Computed values

Within HSE06, the (100) surface of SrScIn [P4/nmm] (9.8 Å film) is found to have a theoretical band gap of 0.26 eV.
Within HSE06, a (100) slab of MgAg2Cu [I-4m2, No. 119] (5.9 Å thick) is found to have a theoretical band gap of 0.00 eV.
A (001) slab of Ba2TaN3 [C2/c, No. 15] (6.6 Å thick) was studied in HSE06, where its theoretical band gap equals 2.53 eV.
Within HSE12s, a (001) slab of NaCuF3 [Pnma, No. 62] (8.1 Å thick) (remark: doubtful: the cells may differ in a second way, such as a distortion that only some of them made, so their differences needn't come from the stated change) is found to have a theoretical band gap of 5.91 eV.
Within HSE06, a (001) film of ErTiGe (approximately 8 Å thick, with La on the outermost Er sites) is found to have a theoretical band gap of 0.00 eV.
Within PBEsol+DMFT, a (001) slab of CrSbSe [P2_13, No. 198] (6.3 Å thick) is found to have a theoretical band gap of 0.00 eV.
Within HISS, a (10-10) slab of AgCuNiSn [R-3m, No. 166] (3.8 Å thick) is found to have a theoretical band gap of 0.00 eV.
Within PBEsol, a (100) film of Ni2InSn2 (about 9 Å thick ({100} on the underlying tetragonal axes), with Si for the outermost Sn) is found to have a theoretical band gap of 0.00 eV.
A (001) slab of ZrPdSb [Pnma, No. 62] (11.9 Å thick) was studied in HSE06, where its theoretical band gap equals 0.00 eV.
Within HSE06, a (110) slab of Pt5Cu [C2/m, No. 12] (10.7 Å thick) is found to have a theoretical band gap of 0.00 eV.
Within r2SCAN, BaCu4P2 [P2/m] is found to have a theoretical band gap of 0.00 eV.
Within HISS, a (001) slab of YFeF6 [Fm-3m, No. 225] (4.1 Å thick) is found to have a theoretical band gap of 5.43 eV.